First-principles data

Pb2Ac2O7 (Fd-3m) / r2SCAN meta-GGA / density: 9.22 g/cm³ / energy above competing phases: -122 meV/atom / cohesive energy: 5.27 eV/atom
Li3Mn2SnAs (P4mm) / HSE06 hybrid DFT / largest atomic moment: 4.31 μB / magnetisation: 0.00 T
cubic K2SnCl6 (Fm-3m) / HSE06 hybrid DFT / calculated band gap: 3.7 eV
CrSI (P21/m) / r²SCAN+rVV10 / formation energy: -0.8 eV per atom
CsMn4Sb3 (P4/mmm) / r²SCAN+rVV10 / largest atomic moment: 4.17 μB / magnetisation: 0.00 T / lead of parallel spins over the best other order: -292 meV per magnetic atom
TiMnSb2 (P-3m1) / DFT (PBE) / net magnetic moment: 0.9 μB per atom
Lu3CuSiS7 (P63) / r2SCAN meta-GGA / electronic permittivity by r2SCAN: 6.96
Ba4Mn2Nb2O11 (I4/mmm) / r²SCAN+U / density: 6.08 g/cm³ / energy above competing phases: 4 meV/atom
CaBiO3 (P3) / r2SCAN meta-GGA / density: 6.86 g/cm³ / cohesive energy: 4.52 eV/atom / states at Fermi level: 0.172 per eV per atom
Rb2CuCl4 (I4/mmm) / r²SCAN+rVV10 (remark: the magnetic order is undecided) / largest atomic moment: 0.58 μB / magnetisation: 0.00 T / size of the spin polarisation at Fermi level: 0.0 % / lead of parallel spins over the best other order: 0.0 meV per magnetic atom
KIr2P2 (I4/mmm) / the RPA on formation and cohesion (on PBEsol's orbitals) / formation energy by the RPA: -0.57 eV per atom
brownmillerite Sr2MnGaO5 / DFT (PBE) / formation energy: -2.3 eV per atom
K2Sr(CO3)2 (R-3m) / r²SCAN+rVV10 / net magnetic moment: 0.0 μB per atom
rock-salt LaP (Fm-3m) / r2SCAN meta-GGA / bulk modulus: 76 GPa [lab value: bulk modulus 67 GPa]
LiScSe2 (Imma) / r²SCAN+D4 / density: 4.35 g/cm³ / energy above competing phases: 62 meV/atom
MgIrSb (F-43m) / DFT (PBE) / volume: 21 Å³ per atom